Simulation summary

At the r²SCAN level, W62B38 glass (remark: a learned potential made the glass) shows a Kubo-Greenwood resistivity at room temperature of 172 μΩ·cm.
At the r2SCAN+rVV10 level, amorphous In20As8Te72 (remark: a learned potential made the glass) shows a harmonic phonon specific heat at 100 K of 0.172 J/g·K, a harmonic phonon specific heat at 150 K of 0.189 J/g·K, a harmonic phonon specific heat at 200 K of 0.196 J/g·K, a harmonic phonon specific heat at 250 K of 0.200 J/g·K, a harmonic phonon specific heat at room temperature of 0.202 J/g·K and a harmonic phonon specific heat at 400 K of 0.204 J/g·K.
According to HSE, Fe replacing In (FeIn) in a-InGaZnO₄ (remark: this method missed its lab check; a learned potential made the glass) has a σ of the vertical level E − EV over sites, q = +1 → 0 of 0.27 eV and a σ of the vertical level E − EV over sites, q = -1 → 0 of 0.17 eV.
According to r2SCAN+rVV10, 74.3TiO2·4.7Nb2O5·20.9TeO2 glass (remark: a learned potential made the glass; this method failed its lab check; its conductivities tend to be low) has a kAF (T = 600 K) of 1.08 W/mK.